Calculated properties

formula & space group & case & method & remark & result \\
\hline
formation of Al(CH3CH(CH2)CH3)(Me-amd)* and CH3CH(CH2)CH3* from the surface-bound amidinate complex Al(CH3CH(CH2)CH3)2(Me-amd) on the Al/Co-terminated (110) facet of CoAl & - & Me-amd: N,N'-dimethylacetamidinate & harmonic transition-state theory on optB88-vdW//rev-vdW-DF2 & the same calculation in rev-vdW-DF2 missed its lab check on barriers; the saddle has no imaginary mode on a rigid slab & log10 of the backward rate constant in s⁻¹ (300 °C, per site at unit coverages) 2.2; log10 of the reaction probability per collision from the gas (300 °C) 0.0 \\
anatase TiO2 with 1 Nd for Ti and 1 interstitial H in 8 formula units & - & lowest arrangement found, stress-free, space group P1 & HSE06 on r²SCAN+rVV10 geometries & not checked against measurements; 4f levels left out & calculated band gap 4.01 eV \\
reaction Ru(dmbd)* + O* → Ru(CH3C(CH)C(CH2)CH3)* + OH* on Ru(0001) & - & dmbd: 2,3-dimethylbutadiene & r²SCAN+rVV10//rev-vdW-DF2 & this method puts whole depositions too far uphill & reaction energy (each species adsorbed separately) 0.49 eV \\
titanium(IV) carbide (TiC) & Fm-3m & Ru(C) & optB86b-vdW on r²SCAN geometries & not checked against measurements & solution energy (against bulk Ru and diamond) 5.98 eV \\
wurtzite GaN with Zn on 16.7% of the cation sites and Zr on 16.7% of the cation sites & - & (0001) film at 0% biaxial strain, one quasi-random Ga32Zn8Zr8N48 cell & r²SCAN+rVV10 & - & mean Bader charge of Ga 1.65 e; mean Bader charge of Zn 1.10 e; mean Bader charge of Zr 2.30 e; mean Bader charge of N -1.67 e \\
Ga-Zn-O in the amorphous phase (Ga:Zn at. ratio 1:1) & - & O atom (neighbours Ga at 1.84 Å (which has 4 O), Ga at 1.86 Å (4 O), Ga at 1.94 Å (3 O); 3.18 Å from the defect) at an O vacancy (charge 0; the missing O was bonded to 2 Ga and 1 Zn; nearest metals Zn at 1.6 Å, Ga at 1.6 Å, Ga at 2.7 Å, Zn at 3.7 Å and Ga at 3.7 Å) & r2SCAN & not checked against measurements; a learned potential made the glass; with the core hole its sign may differ & initial-state O 1s binding-energy shift (relative to its element's mean in the defect-free film) -0.21 eV; initial-state O 1s binding-energy shift (relative to the same atom without the defect) -0.46 eV \\
gas-phase DEA reaction SnCl4(OH2) + e⁻ → SnCl3(OH2) + Cl⁻ & - & - & PBE0-D3(BJ)//ωB97X-D3(BJ) & not checked against measurements & thermochemical threshold energy at 0 K -0.15 eV \\
a-In–Ga–Zn–O with cation ratio In:Ga:Zn = 1:3:6 & - & O atom (of a hydroxyl; neighbours Zn at 1.97 Å (which has 4 O), Zn at 2.18 Å (4 O), In at 2.20 Å (6 O); H at 0.974 Å; 0.97 Å from the defect) at interstitial H (charge -1; as a hydroxyl; nearest metals Zn at 2.5 Å, Zn at 2.6 Å, In at 2.7 Å, Ga at 3.0 Å and Zn at 3.0 Å) & LAK ΔSCF on r²SCAN geometries & a learned potential made the glass; it may ionize in a larger cell; metals trap two of the electrons, and in HSE06 such forms are almost never as stable as charge +1; includes a lasting rearrangement of the glass; without the cell's charged background, about 0.2 eV higher per unit of positive charge & core-level O 1s binding-energy shift (relative to its element's mean in the defect-free film) 1.31 eV \\
AlN (10-10) surface, NH2:Al = 1:1 and H:N = 1:1 in the top layer, NH2 on Al and H on N & - & reaction N-H* + SiH2Cl2 → N-SiH2Cl* + HCl (first ligand exchange), 0.93 nm² surface cell & ωB97M-V//r²SCAN+rVV10 & not checked against measurements & adsorption energy before reaction (negative if bound) -1.01 eV; reaction energy (from the separated reactants to the separated products) -0.06 eV; reaction energy (from the separated reactants to the separated products, at the best site found) -0.24 eV; reaction energy (from the separated reactants to the adsorbed products, before desorption) -0.45 eV; desorption energy of the gaseous product 0.39 eV \\
reaction Ir(C2H4)2Cp(g) + 41/4 O2(g) → Ir(s) + 9 CO2(g) + 4 H2(g) + 5/2 H2O(g) & - & - & r²SCAN+rVV10//rev-vdW-DF2 & this method missed its lab check, putting depositions too far uphill & electronic reaction energy -41.94 eV; reaction free energy with each gas at 1 bar (200 °C) -44.55 eV; reaction free energy with each gas at 1 bar (300 °C) -45.01 eV; reaction free energy with each gas at 1 bar (400 °C) -45.49 eV \\
aqueous hydrolysis of the silicon model compound SiH(SiH3)(OH)-SiH3 at the Si-Si bond & - & 3 additional explicit water molecules, pure water, associative mechanism & PBE0-D3(BJ)/SMD//B3LYP-D4 & this method missed its lab check & Gibbs energy barrier at 25 °C (largest rise from the reactants or any minimum reached first) 100.6 kJ/mol; log10 of the Eyring rate per bond in s⁻¹ (25 °C, in pure water) -4.8 \\
clean Si(001)-2×1 & - & band of the Ge-Si stretch of SiH bonded to two Cl and Ge (mixed with the motion of the slab's own bonds; one mode per cell) at the reacting site after the step SiH2Cl2(g) → SiHCl2* + H* (at the two atoms of one dimer (bare Si and bare Ge)), 2.4 nm² cell & r²SCAN+rVV10 & the product may have lower forms & harmonic wavenumber 360 cm-1; harmonic wavenumber with D in place of H 346 cm-1 \\